ZrCp(NMe2)3 adsorbed on fluorinated α-Al2O3(0001), with 15.3 bridging F per nm² (coverage 0.73 per nm², intact) was studied in r2SCAN+rVV10, where its shortest non-bonded adsorbate H to surface F distance equals 2.44 Å, its largest Zr-C bond length change upon adsorption equals -0.049 Å, its largest Zr-N bond length change upon adsorption equals 0.012 Å and its largest C-N bond length change upon adsorption equals 0.011 Å.

Within r2SCAN+rVV10, HCl on F-terminated Si(111), all top-layer Si dangling bonds capped by F (coverage 0.87 × 10¹⁴ cm⁻², molecular state) (remark: an idealized termination) is found to have a shortest non-bonded adsorbate H to surface F distance of 2.23 Å and a largest Cl-H bond length change upon adsorption of 0.002 Å.

Within r2SCAN+rVV10, SiMe3(NMe2) adsorbed on fluorinated rutile SnO2(110), with 4.7 terminal F and 4.7 bridging F per nm² (coverage 0.78 per nm², intact) (remark: the gap nearly closes, so it's sensitive to the cell and method; at best metastable, as a reacted form is lower in r2SCAN+rVV10) is found to have a shortest non-bonded adsorbate H to surface F distance of 2.10 Å, a largest Si-N bond length change upon adsorption of 0.105 Å, a largest Si-C bond length change upon adsorption of -0.026 Å and a largest C-N bond length change upon adsorption of -0.014 Å.

SiMe3(NMe2) adsorbed on amorphous SiO2 with 4.1 F per nm² (coverage 0.69 × 10¹⁴ cm⁻², molecular state) was studied in r2SCAN+rVV10 (remark: one small patch, and a learned potential made the glass; the surface is metastable, as it has a lower form), where its shortest non-bonded adsorbate H to surface F distance equals 2.44 Å, its largest Si-N bond length change upon adsorption equals 0.015 Å and its largest C-H bond length change upon adsorption equals 0.011 Å.

Within r2SCAN+rVV10, RuCp2 adsorbed on fluorinated anatase TiO2(101), with 5.2 terminal F and 5.2 bridging F per nm² (coverage 0.86 × 10¹⁴ cm⁻², molecular state) (remark: the gap nearly closes, so it's sensitive to the cell and method) is found to have a shortest non-bonded adsorbate H to surface F distance of 2.50 Å and a largest Ru-C bond length change upon adsorption of 0.015 Å.